Simulation summary

We ran r²SCAN on Sr2RhCu3Sn4 [P-4m2] and found that its D(EF) with spin-orbit interaction is 0.45 per eV per atom.

When LaSnOS2 [P4/nmm, tetragonal] is calculated with r²SCAN, the D(EF) with spin-orbit interaction is 0.22 per eV per atom.

We ran r²SCAN on thorium digermanide [Cmcm, orthorhombic] and found that its D(EF) with spin-orbit interaction is 0.32 per eV per atom.

When CuAuGa [I4mm] is calculated with r²SCAN, the D(EF) with spin-orbit interaction is 0.26 per eV per atom.

When BaAu2Sb2 [P2_1/m, monoclinic] is calculated with r²SCAN+rVV10, the D(EF) with spin-orbit interaction is 0.37 per eV per atom.

When Ta5Ga3 [I4/mcm] is calculated with r²SCAN, the D(EF) with spin-orbit interaction is 0.54 per eV per atom.

We ran r²SCAN on Ba3PdPt [C2/m] and found that its D(EF) with spin-orbit interaction is 0.50 per eV per atom.

When CuAgAu4 [Cmmm, orthorhombic] is calculated with r²SCAN, the D(EF) with spin-orbit interaction is 0.29 per eV per atom.

We ran r²SCAN on Sc3IrGa5 [P-62m, hexagonal] and found that its D(EF) with spin-orbit interaction is 0.29 per eV per atom.

We ran r²SCAN on BaAu [Pnma, orthorhombic] and found that its D(EF) with spin-orbit interaction is 0.59 per eV per atom.

We ran r²SCAN on EuNpN3 [Imma] and found that its D(EF) with spin-orbit interaction is 1.15 per eV per atom.

We ran r²SCAN on Zr2Ta2Ru [I4/mmm, tetragonal] and found that its D(EF) with spin-orbit interaction is 0.98 per eV per atom and its E_coh with spin-orbit coupling is 6.69 eV atom⁻¹.

When Y2RhIrSi2 [Pmc2_1, orthorhombic] is calculated with r²SCAN, the D(EF) with spin-orbit interaction is 0.36 per eV per atom and the E_coh with spin-orbit coupling is 5.98 eV atom⁻¹.

We ran r²SCAN+U on Li4FePtO6 [C2] and found that its D(EF) with spin-orbit interaction is 0.42 per eV per atom.

We ran r²SCAN+rVV10 on silver antimony selenide [Cm, monoclinic] and found that its D(EF) with spin-orbit interaction is 0.02 per eV per atom.

We ran r²SCAN on Cs2AlTe3O12 [R-3m, rhombohedral] and found that its D(EF) with spin-orbit interaction is 0.30 per eV per atom.

We ran r²SCAN on MnPt5Au2 [I4/mmm] and found that its D(EF) with spin-orbit interaction is 0.69 per eV per atom.

When Fe2IrPt [P4/mmm, tetragonal] is calculated with r²SCAN, the D(EF) with spin-orbit interaction is 0.54 per eV per atom and the E_coh with spin-orbit coupling is 5.46 eV atom⁻¹.

We ran r²SCAN on Ag6AuZn [Amm2, orthorhombic] and found that its D(EF) with spin-orbit interaction is 0.28 per eV per atom.

When HfZr2Pt9 [P4/mmm, tetragonal] is calculated with r²SCAN, the D(EF) with spin-orbit interaction is 0.06 per eV per atom and the E_coh with spin-orbit coupling is 6.38 eV atom⁻¹.

When Ta3AsTe3 [P6_3/m, hexagonal] is calculated with r²SCAN, the D(EF) with spin-orbit interaction is 0.24 per eV per atom.

We ran r²SCAN on TaV14Mo [Cmmm, orthorhombic] and found that its D(EF) with spin-orbit interaction is 1.28 per eV per atom.

We ran r²SCAN on AcRh2Al5 [Immm, orthorhombic] and found that its D(EF) with spin-orbit interaction is 0.40 per eV per atom.

We ran r²SCAN on Sc5Hf5Si6 [Amm2, orthorhombic] and found that its D(EF) with spin-orbit interaction is 0.72 per eV per atom and its E_coh with spin-orbit coupling is 5.64 eV atom⁻¹.